First-principles data

GGA-PBEsol predicts that SnHfPb<sub>2</sub>O<sub>6</sub> [P4/m, tetragonal] has a conduction-band effective mass of 0.28 m0.
GGA-PBE gives ordered InP<sub>0.8</sub>As<sub>0.2</sub> [Imm2, orthorhombic] (remark: doubtful: the gap is so narrow that the bands may be inverted) a conduction-band effective mass of 0.02 m0.
GGA-PBEsol gives ZrHfGe<sub>2</sub>O<sub>8</sub> [I-4, tetragonal] (ε<sub>biax</sub> = +1.5% in the (001) plane) a conduction-band effective mass of 0.87 m0.
GGA-PBE gives TiZrCa<sub>2</sub>O<sub>6</sub> [Amm2, orthorhombic] (remark: doubtful) a conduction-band effective mass of 1.12 m0.
DFT-LDA predicts that ZnMg<sub>2</sub>CdS<sub>3</sub>Se [Cm, monoclinic] (ε<sub>biax</sub> = +2.4% in the (001) plane) has a conduction-band effective mass of 0.17 m0.
PW91 gives α-Si<sub>3</sub>N<sub>4</sub> [P31c, trigonal] (-0.5% [0001] uniaxial strain) a conduction-band effective mass of 0.68 m0. In the lab, Si3N4 (amorphous) shows an electron mass of 0.5 m_e (film, approximate value).
r²SCAN predicts that ZnCdSi<sub>4</sub>O<sub>10</sub> [Amm2, orthorhombic] has a conduction-band effective mass of 0.44 m0.
LAK gives ordered In<sub>0.5</sub>Al<sub>0.5</sub>N [P3m1, trigonal] a conduction-band effective mass of 0.19 m0.
GGA-PBEsol predicts that Al<sub>2</sub>Ga<sub>2</sub>GeO<sub>8</sub> [C2/m, monoclinic] (+1% [010] uniaxial strain) has a conduction-band effective mass of 0.33 m0.
RPBE predicts that Cs3LuBr6 [Fm-3m] (at 1.5 GPa) has a conduction-band effective mass of 0.36 m0.
r²SCAN gives PbHfBa<sub>2</sub>O<sub>6</sub> [P4/mmm, tetragonal] a conduction-band effective mass of 0.21 m0.
PBE+D3(BJ) gives Ga<sub>7</sub>InTe<sub>3</sub>Se<sub>5</sub> [P3m1, trigonal] ([11-20], [0001] shear strain component = +2.25%) (remark: doubtful: the gap is so narrow that the bands may be inverted) a conduction-band effective mass of 0.07 m0.
DFT-LDA gives Nb<sub>2</sub>ScLaO<sub>8</sub> [C2, monoclinic] a conduction-band effective mass of 1.35 m0.
GGA-PBEsol gives AlInSc<sub>2</sub>N<sub>4</sub> [R-3m, rhombohedral] a conduction-band effective mass of 0.52 m0.
GGA-PBEsol predicts that Ge<sub>2</sub>ZrSnO<sub>6</sub> [R3m, rhombohedral] (ε<sub>biax</sub> = +2% in the (10-10) plane) has a conduction-band effective mass of 0.79 m0.
PBE+D3 gives SnPbO<sub>2</sub> [P4mm, tetragonal] (-1% [001] uniaxial strain) a conduction-band effective mass of 0.27 m0.
GFN1-xTB (tight binding) gives ordered MoS<sub>1.25</sub>Se<sub>0.75</sub> [Cm, monoclinic] (ε<sub>biax</sub> = -3.6% in the (100) plane) (remark: doubtful: it relaxed to a cell whose proportions differ from the given one's by over 8%) a conduction-band effective mass of 0.86 m0.
WC gives Al<sub>2</sub>Ga<sub>2</sub>InN<sub>5</sub> [R3m, rhombohedral] a conduction-band effective mass of 0.19 m0.
GGA-PBEsol gives YCl<sub>3</sub> [P6<sub>3</sub>/m, hexagonal] (-2.4% [0001] uniaxial strain) a conduction-band effective mass of 1.23 m0.
rev-vdW-DF2 predicts that ordered W<sub>0.25</sub>Mo<sub>0.75</sub>Te<sub>2</sub> [Imm2, orthorhombic] (ε<sub>biax</sub> = -3.6% in the (001) plane) has a conduction-band effective mass of 0.45 m0.
rSCAN gives ordered Ge<sub>0.5</sub>Si<sub>0.5</sub>O<sub>2</sub> [C2, monoclinic] a conduction-band effective mass of 0.61 m0.
DFT-LDA predicts that ordered GeS<sub>0.25</sub>Te<sub>0.75</sub> [Pm, monoclinic] has a conduction-band effective mass of 0.17 m0.
DFT-LDA gives 8H-ZnS [P6<sub>3</sub>mc, hexagonal] a conduction-band effective mass of 0.16 m0. Experimentally, ZnS (phase not stated) has an electron mass of 0.28 m_e (at Γ).
PBE+D2 predicts that ordered MoS<sub>1.5</sub>Se<sub>0.5</sub> [P3m1, trigonal] (-1% [0001] uniaxial strain) has a conduction-band effective mass of 0.56 m0.
GGA-PBE gives ordered Hf<sub>0.4</sub>Zr<sub>0.6</sub>O<sub>2</sub> [R-3m, rhombohedral] (ε<sub>biax</sub> = +1.5% in the (11-20) plane) a conduction-band effective mass of 0.92 m0.
GGA-PBEsol predicts that a nanosheet of SnS<sub>2</sub> (ε<sub>biax</sub> = +4.5% in plane) has a conduction-band effective mass of 0.41 m0.
PBE+D3(BJ) predicts that Li8SrCdB4O12 [P2/m] has a conduction-band effective mass of 0.72 m0.
GLLB-SC predicts that a nanosheet of GeSb<sub>2</sub>SeTe<sub>3</sub> (uniaxial ε = -1% along the shortest lattice translation) has a conduction-band effective mass of 0.12 m0.
DFT-LDA gives AlInS<sub>3</sub> [Cm, monoclinic] (-2% [010] uniaxial strain) a conduction-band effective mass of 0.39 m0.
GGA-PBEsol gives a nanosheet of WO<sub>2</sub> a conduction-band effective mass of 0.37 m0.
r²SCAN predicts that TiBaO<sub>3</sub> [I4/m, tetragonal] (ε<sub>biax</sub> = -2% in the (001) plane) has a conduction-band effective mass of 2.20 m0. Experiment gives TiBaO3 (P4mm) an electron mass of 6.5 m_e (n-type).
r²SCAN gives CuSbTeSe [R3m, rhombohedral] (remark: doubtful: the gap is so narrow that the bands may be inverted) a conduction-band effective mass of 0.06 m0.